{"formula": "interstitial H at the coincidence interface of Pnma NiSi(010) with two sheets of graphene", "case": "one solute atom per 1.13 nm², matched at 4:21 surface cells, rotated by 12.6°, graphene strained by 2.4% and 1%", "xc": "rev-vdW-DF2", "remark": "the same calculation in r2SCAN missed its lab check; an idealized interface, with no sites tried inside the graphene", "change in ideal work of separation per segregant atom, Rice-Wang thermodynamic model, segregant on the NiSi fracture surface (negative if embrittling) [eV]": -0.05}
{"formula": "W at the Σ13 (31-40) symmetric tilt grain boundary about [0001] in hcp Ru", "case": "one solute atom per 0.83 nm²", "xc": "PBEsol", "remark": "only its sign in r2SCAN was checked against measurements", "Rice-Wang change in work of separation per solute atom, solute at its most stable site on either fracture surface (negative if embrittling) [eV]": -0.06}
{"formula": "Cl-doped Rh Σ5 (210)[001] symmetric tilt grain boundary (fcc)", "case": "one solute atom per 0.81 nm²", "xc": "RPBE", "remark": "only its sign in r2SCAN was checked against measurements", "Rice-Wang change in work of separation per solute atom, solute at its most stable site on either fracture surface (negative if embrittling) [eV]": -3.65}
{"formula": "interstitial F at the coincidence interface of Si-terminated CoSi2(111) with Ru(0001)", "case": "one solute atom per 0.86 nm², matched at 7:13 surface cells, rotated by 5.2°, Ru strained by 2% and 2%", "xc": "PBEsol", "remark": "the same calculation in r2SCAN missed its lab check; an idealized interface, with no sites tried inside the Ru; the conductor would break within itself first", "change in ideal work of separation per segregant atom, Rice-Wang thermodynamic model, segregant on the CoSi2 fracture surface (negative if embrittling) [eV]": -3.16}
{"formula": "P on Cu sites at the (211) twin boundary in θ-CuAl2", "case": "one solute atom per 0.74 nm²", "xc": "RPBE", "remark": "not checked against measurements", "Rice-Wang change in work of separation per solute atom, solute at its most stable site on either fracture surface (negative if embrittling) [eV]": -1.18}
{"formula": "F interstitial at the (110) twin boundary in MnP-type NiSi", "case": "one solute atom per 0.68 nm²", "xc": "RPBE", "remark": "not checked against measurements; the fracture surfaces are metastable", "Rice-Wang change in work of separation per solute atom, solute at its most stable site on either fracture surface (negative if embrittling) [eV]": -3.96}
{"formula": "NiAl (CsCl prototype), Σ3 (112)[1-10] symmetric tilt grain boundary, Zn on Ni site", "case": "one solute atom per 0.80 nm²", "xc": "PBEsol", "remark": "not checked against measurements", "Rice-Wang change in work of separation per solute atom, solute at its most stable site on either fracture surface (negative if embrittling) [eV]": -0.97}
{"formula": "Mn at the fcc Cu Σ13 (431)[-111] symmetric tilt boundary", "case": "one solute atom per 0.98 nm²", "xc": "r2SCAN", "remark": "only its sign was checked against measurements", "Rice-Wang change in work of separation per solute atom, solute at its most stable site on either fracture surface (negative if embrittling) [eV]": 0.24, "Δ(2γ_int), solute at its most stable site on either fracture surface [J m-2]": 0.04}
{"formula": "grain-boundary Si in bcc Mo, S3 (112)[1-10] symmetric tilt boundary", "case": "one solute atom per 0.73 nm²", "xc": "RPBE", "remark": "only its sign in r2SCAN was checked against measurements", "change in ideal work of separation per segregant atom, Rice-Wang thermodynamic model, segregant remaining at its as-fractured site (negative if embrittling) [eV]": -1.11}
{"formula": "Si substituting for Al at the coincidence interface of Al-terminated θ-CuAl2(001) with TiN(001)", "case": "one solute atom per 0.72 nm², matched at 1:4 surface cells, rotated by 0°, TiN strained by 0.3% and 0.3%", "xc": "PBEsol", "remark": "the same calculation in r2SCAN missed its lab check; an idealized interface, with no sites tried inside the TiN", "change in ideal work of separation per segregant atom, Rice-Wang thermodynamic model, segregant on the CuAl2 fracture surface (negative if embrittling) [eV]": -0.32}
{"formula": "interstitial F at the coincidence interface of RuAl(110) with Ta-terminated WC-type TaN(0001)", "case": "one solute atom per 1.51 nm², matched at 6:10 surface cells, rotated by 24.7°, TaN strained by 1.6% and -0.5%", "xc": "RPBE", "remark": "the same calculation in r2SCAN missed its lab check; an idealized interface, with no sites tried inside the TaN; the conductor would break within itself first", "change in ideal work of separation per segregant atom, Rice-Wang thermodynamic model, segregant on the TaN fracture surface (negative if embrittling) [eV]": -3.85}
{"formula": "S at the coincidence interface of Cu(111) with two sheets of graphene", "case": "one solute atom per 0.66 nm², matched at 12:13 surface cells, rotated by 16.1°, graphene strained by -1.5% and -1.5%", "xc": "r2SCAN+rVV10", "remark": "the same calculation in r2SCAN missed its lab check; an idealized interface, with no sites tried inside the graphene", "Rice-Wang cohesion enhancement per segregant atom on the graphene fracture face (negative values indicate embrittlement) [eV]": 3.55, "change in the work of separation per area (solute on the graphene fracture surface) [J/m²]": 0.86}
{"formula": "interstitial H at the coincidence interface of Si-terminated CoSi2(111) with β-Si3N4(0001)", "case": "one solute atom per 0.49 nm², matched at 4:1 surface cells, rotated by 0°, Si3N4 strained by -1.2% and -1.2%", "xc": "r2SCAN", "remark": "this method missed its lab check; an idealized interface, with no sites tried inside the Si3N4; may not be fully relaxed; the fracture surfaces are metastable; includes a transfer of charge that parted faces wouldn't have", "change in ideal work of separation per segregant atom, Rice-Wang thermodynamic model, segregant on the Si3N4 fracture surface (negative if embrittling) [eV]": -0.40, "solute effect on work of separation, ΔW_sep per unit area, solute on the Si3N4 cleavage surface [J m-2]": -0.13}
{"formula": "Mn substituting for Ru at the coincidence interface of RuAl(110) with N-terminated TiN(111)", "case": "one solute atom per 1.64 nm², matched at 13:21 surface cells, rotated by 11.3°, TiN strained by 1.7% and -1.2%", "xc": "PBEsol", "remark": "the same calculation in r2SCAN missed its lab check; an idealized interface, with no sites tried inside the TiN", "change in ideal work of separation per segregant atom, Rice-Wang thermodynamic model, segregant on the TiN fracture surface (negative if embrittling) [eV]": -0.21}
{"formula": "Mn substituting for Sc at the Σ5 (310)[001] symmetric tilt grain boundary in L12 Al3Sc", "case": "one solute atom per 1.06 nm²", "xc": "PBEsol", "remark": "not checked against measurements", "change in ideal work of separation per segregant atom, Rice-Wang thermodynamic model, segregant remaining at its as-fractured site (negative if embrittling) [eV]": 0.23}
{"formula": "S substituting for Co at the coincidence interface of Si-terminated CoSi2(111) with Ta-terminated WC-type TaN(0001)", "case": "one solute atom per 0.86 nm², matched at 7:12 surface cells, rotated by 10.9°, TaN strained by -2.2% and -2.2%", "xc": "PBEsol", "remark": "the same calculation in r2SCAN missed its lab check; an idealized interface, with no sites tried inside the TaN; the conductor would break within itself first", "change in ideal work of separation per segregant atom, Rice-Wang thermodynamic model, segregant on the CoSi2 fracture surface (negative if embrittling) [eV]": -1.82}
{"formula": "chlorine substituted for aluminum at the coincidence-site-lattice (CSL) interface of RuAl(110) and Ti(0001)", "case": "one solute atom per 1.26 nm², matched at 10:18 surface cells, rotated by 5.3°, Ti strained by -2.2% and -4.2%", "xc": "PBEsol", "remark": "the same calculation in r2SCAN missed its lab check; an idealized interface, with no sites tried inside the Ti; the conductor would break within itself first", "Rice-Wang change in cleavage work per impurity atom (negative when embrittling), impurity left on the Ti side of the cleaved interface [eV]": -2.88}
{"formula": "S substituting for Si at the coincidence interface of tetragonal MoSi2(110) with bcc Ta(110)", "case": "one solute atom per 1.06 nm², matched at 3:7 surface cells, rotated by 24.7°, Ta strained by 1.4% and -3.1%", "xc": "RPBE", "remark": "the same calculation in r2SCAN missed its lab check; an idealized interface, with no sites tried inside the Ta; the conductor would break within itself first", "change in ideal work of separation per segregant atom, Rice-Wang thermodynamic model, segregant on the MoSi2 fracture surface (negative if embrittling) [eV]": -1.50}
{"formula": "Cl substituting for Ti at the coincidence interface of C54 TiSi2(001) with Ru(0001)", "case": "one solute atom per 0.79 nm², matched at 1:3 surface cells, rotated by 29.9°, Ru strained by 2% and 1.4%, with a the shortest axis and c the longest", "xc": "r2SCAN", "remark": "this method missed its lab check; an idealized interface, with no sites tried inside the Ru; the conductor would break within itself first", "Rice-Wang change in cleavage work per impurity atom (negative when embrittling), impurity left on the Ru side of the cleaved interface [eV]": -5.45, "solute-induced change in work of separation, with the solute on the Ru side after fracture [J m-2]": -1.11}
{"formula": "chlorine at the coincidence-lattice interface between the (110) face of Mo and the (001) face of TiN", "case": "one solute atom per 0.84 nm², matched at 12:10 surface cells, rotated by 26.2°, TiN strained by -1.9% and -4.1%", "xc": "r2SCAN", "remark": "this method missed its lab check; an idealized interface, with no sites tried inside the TiN; the fracture surfaces are metastable", "Rice-Wang change in cleavage work per impurity atom (negative when embrittling), impurity left on the Mo side of the cleaved interface [eV]": -3.84, "solute-induced change in work of separation, with the solute on the Mo side after fracture [J m-2]": -0.73}
{"formula": "As substituting for Si at the coincidence interface of B20 CoSi(001) with Ti-terminated TiN(111)", "case": "one solute atom per 1.15 nm², matched at 6:15 surface cells, rotated by 0°, TiN strained by 1.5% and -2.4%", "xc": "RPBE", "remark": "the same calculation in r2SCAN missed its lab check; an idealized interface, with no sites tried inside the TiN; the interface was relaxed in a higher electronic state; the conductor would break within itself first", "change in ideal work of separation per segregant atom, Rice-Wang thermodynamic model, segregant on the TiN fracture surface (negative if embrittling) [eV]": -0.56}
{"formula": "interfacial H in the Ir(111)/Ta-TaN(0001) coincidence interface (Ta-terminated TaN, WC structure type)", "case": "one solute atom per 1.02 nm², matched at 16:13 surface cells, rotated by 13.9°, TaN strained by 2.7% and 2.7%", "xc": "PBEsol", "remark": "the same calculation in r2SCAN missed its lab check; an idealized interface, with no sites tried inside the TaN; the conductor would break within itself first", "Rice-Wang change in cleavage work per impurity atom (negative when embrittling), impurity left on the Ir side of the cleaved interface [eV]": -0.33}
{"formula": "Al at the Cu/TiN coincidence phase boundary with (111) planes facing each other and N-terminated TiN", "case": "one solute atom per 0.66 nm², matched at 4:3 surface cells, rotated by 30°, TiN strained by -2.4% and -2.4%", "xc": "PBEsol", "remark": "the same calculation in r2SCAN missed its lab check; an idealized interface, with no sites tried inside the TiN", "Rice-Wang change in cleavage work per impurity atom (negative when embrittling), impurity left on the Cu side of the cleaved interface [eV]": 0.45}
{"formula": "Zn substituting for Al at the Σ5 (310)[001] symmetric tilt grain boundary in CsCl-type RuAl", "case": "one solute atom per 0.84 nm²", "xc": "r2SCAN", "remark": "not checked against measurements", "Rice-Wang change in work of separation per solute atom, solute at its most stable site on either fracture surface (negative if embrittling) [eV]": -0.17, "Δ(2γ_int), solute at its most stable site on either fracture surface [J m-2]": -0.03, "energy to transfer the solute from a substitutional site in bulk RuAl to its most stable site on either fracture surface [eV]": -0.86}
{"formula": "N at the coincidence interface between Rh(111) and N-terminated TiN(111)", "case": "one solute atom per 1.00 nm², matched at 16:13 surface cells, rotated by 13.9°, TiN strained by -0.4% and -0.4%", "xc": "r2SCAN", "remark": "this method missed its lab check; an idealized interface, with no sites tried inside the TiN; the host has moments that may be an artifact", "Rice-Wang change in cleavage work per impurity atom (negative when embrittling), impurity left on the Rh side of the cleaved interface [eV]": -1.79, "solute-induced change in work of separation, with the solute on the Rh side after fracture [J m-2]": -0.29}
{"formula": "Ru substituting for Si at the (131) twin boundary in C54 TiSi2", "case": "one solute atom per 0.73 nm², with a the shortest axis and c the longest", "xc": "PBEsol", "remark": "not checked against measurements", "Rice-Wang change in work of separation per solute atom, solute at its most stable site on either fracture surface (negative if embrittling) [eV]": 0.35}
{"formula": "interstitial H at the coincidence interface of Al-terminated θ-CuAl2(001) with two sheets of graphene", "case": "one solute atom per 1.08 nm², matched at 3:20 surface cells, rotated by 15°, graphene strained by 3.5% and -0.4%", "xc": "RPBE+D4", "remark": "the same calculation in r2SCAN missed its lab check; an idealized interface, with no sites tried inside the graphene", "Rice-Wang cohesion enhancement per segregant atom on the graphene fracture face (negative values indicate embrittlement) [eV]": 1.47}
{"formula": "hydrogen at the coincidence interface of copper (111) with silicon-terminated 3C-SiC(111)", "case": "one solute atom per 0.72 nm², matched at 13:9 surface cells, rotated by 13.9°, SiC strained by -1.4% and -1.4%", "xc": "RPBE", "remark": "the same calculation in r2SCAN missed its lab check; an idealized interface, with no sites tried inside the SiC; the conductor would break within itself first; includes a transfer of charge that parted faces wouldn't have", "change in ideal work of separation per segregant atom, Rice-Wang thermodynamic model, segregant on the SiC fracture surface (negative if embrittling) [eV]": -1.80}
{"formula": "Ti substituting for Si at the (112)[1-10] symmetric tilt grain boundary in C11b MoSi2", "case": "one solute atom per 0.82 nm²", "xc": "r2SCAN", "remark": "not checked against measurements", "Rice-Wang change in work of separation per solute atom, solute at its most stable site on either fracture surface (negative if embrittling) [eV]": 0.13, "Δ(2γ_int), solute at its most stable site on either fracture surface [J m-2]": 0.03, "energy to transfer the solute from a substitutional site in bulk MoSi2 to its most stable site on either fracture surface [eV]": -1.15}
{"formula": "Al at the coincidence-site interface formed by Mo(110) and 3C-SiC(111) with Si termination", "case": "one solute atom per 0.84 nm², matched at 6:5 surface cells, rotated by 19.5°, SiC strained by 2.3% and 0.2%", "xc": "PBEsol", "remark": "the same calculation in r2SCAN missed its lab check; an idealized interface, with no sites tried inside the SiC; includes a transfer of charge that parted faces wouldn't have", "change in ideal work of separation per segregant atom, Rice-Wang thermodynamic model, segregant on the SiC fracture surface (negative if embrittling) [eV]": -1.07}
{"formula": "Si substituting for Ni at the coincidence interface of NiAl(110) with two sheets of graphene", "case": "one solute atom per 1.04 nm², matched at 9:20 surface cells, rotated by 30°, graphene strained by 0.8% and -1.2%", "xc": "RPBE+D4", "remark": "the same calculation in r2SCAN missed its lab check; an idealized interface, with no sites tried inside the graphene; a lower, rearranged form isn't counted", "change in ideal work of separation per segregant atom, Rice-Wang thermodynamic model, segregant on the NiAl fracture surface (negative if embrittling) [eV]": 0.01}
{"formula": "Cl substituting for Al at the metastable form of the coincidence interface of IrAl(110) with O-terminated α-quartz SiO2(0001)", "case": "one solute atom per 1.27 nm², matched at 10:6 surface cells, rotated by 0°, SiO2 strained by 1.4% and -0.6%", "xc": "r2SCAN", "remark": "this method missed its lab check; an idealized interface, with no sites tried inside the SiO2; the partner has distorted; the clean interface may be only metastable; the host has moments that may be an artifact; a lower, rearranged form isn't counted; the conductor would break within itself first; the fracture surfaces are metastable; the bare oxygen-rich face may have a lower form", "change in ideal work of separation per segregant atom, Rice-Wang thermodynamic model, segregant on the IrAl fracture surface (negative if embrittling) [eV]": -4.57, "solute effect on work of separation, ΔW_sep per unit area, solute on the IrAl cleavage surface [J m-2]": -0.58}